First-principles data

compound & symmetry & method & D(E) averaged from about 0.4 eV below to about 0.4 eV above E_F [states/eV per atom] \\
\hline
CoCr & Pmma, no. 51 & EV93 & 1.153 \\